| compound | space group | case | method | remark | binding energy (> 0 is attractive) for Sr_Hf (q = -2) + Ta_Hf (q = -3) ⇌ (Sr_Hf-Ta_Hf) (q = -5) [eV] |
|---|---|---|---|---|---|
| polar orthorhombic HfO₂ | Pca2₁ | Sr–Ta complex (Sr_Hf–Ta_Hf) | r2SCAN | some electrons of Sr_Hf–Ta_Hf(-5) may be the host's own; Sr_Hf–Ta_Hf(-5) may not be converged; some electrons of Ta_Hf(-3) may be the host's own | -0.51 |